Calculated properties

crystal; case; theory; remark; result
SiHSiH/Mo(321); -; RPBE//rev-vdW-DF2; the same calculation in rev-vdW-DF2 missed its lab check; E_f (vs. SiH₄(g), H₂(g)) -2.82 eV
CH₃C(C)C(CH₃)CHO/Ru(101̄5); -; rev-vdW-DF2; this method missed its lab check; formation energy referenced to gas-phase CH₄, H₂O and H₂ 3.85 eV
interstitial O in amorphous InGaZnO4 of low density (5.53 g/cm³); at a site where it rests at charge 0 as a peroxide ion, with O bonded to Zn at 1.96 Å, In at 2.13 Å, and O bonded to In at 2.18 Å, In at 2.24 Å, In at 2.33 Å, Fermi level at the conduction band minimum, against ½O2; HSE06 (relaxed in HSE06); "a learned potential made the glass; not checked against measurements, and a related check on crystals missed; one site in one model"; formation energy in charge state 0 0.52 eV
CH3C(O)CHC(CH2)O adsorbed on Rh(111); -; rev-vdW-DF2; this method missed its lab check; formation energy referenced to gas-phase CH₄, H₂O and H₂ 4.35 eV